hexagonal BaGeTeO6 (No. 188), potassium atom occupying a barium lattice site by r²SCAN with HSE06 band edges -> number of unpaired electrons (q = +1) 0.00, number of unpaired electrons (q = 0) 1, number of unpaired electrons (q = -1) 0.00
PtOF2 (Pca21), O on F's site, site 4a at 0.16 0.73 0.17 by r²SCAN+rVV10 with HSE06 band edges (remark: further charges may be stable) -> number of unpaired electrons (q = 0) 1, number of unpaired electrons (q = -1) 0.00
brownmillerite-type Sr2In2O5, nitrogen atom occupying an oxygen lattice site, site multiplicity 4, Wyckoff letter b, coordinates 0.25, 0.62, 0.39 by r²SCAN with HSE06 band edges -> number of unpaired electrons (q = 0) 1, number of unpaired electrons (q = -1) 0.00
β-lithium orthotantalate, antisite lithium on the tantalum sublattice by r²SCAN with HSE06 band edges -> number of unpaired electrons (q = -3) 1, number of unpaired electrons (q = -4) 0.00
trigonal Bi2Ge2Se5 (No. 164), selenium vacancy defect, 2d site at (1/3, 2/3, 0.41) by r²SCAN+rVV10 with HSE06 band edges (remark: further charges may be stable; By its imaginary polar vibration the perfect crystal would distort at 0 K, and these numbers are for the undistorted form) -> number of unpaired electrons (q = +2) 0.00, number of unpaired electrons (q = +1) 1, number of unpaired electrons (q = 0) 0.00
KSnO(PO4) (Pna21), N on O's site, site 4a at 0.01 0.49 0.42 by r²SCAN with HSE06 band edges -> number of unpaired electrons (q = +2) 1, number of unpaired electrons (q = +1) 0.00, number of unpaired electrons (q = 0) 1, number of unpaired electrons (q = -1) 0.00
Rb2GeS3 (C2/m), Rb vacancy, site 4i at 0.08 0 0.36 by r²SCAN+rVV10 with HSE06 band edges (remark: further charges may be stable) -> number of unpaired electrons (q = 0) 1, number of unpaired electrons (q = -1) 0.00
trigonal AgMgGaF6 (No. 163), antisite silver on the magnesium sublattice by r²SCAN with HSE06 band edges (remark: further charges may be stable) -> number of unpaired electrons (q = 0) 1, number of unpaired electrons (q = -1) 0.00, number of unpaired electrons (q = -3) 0.00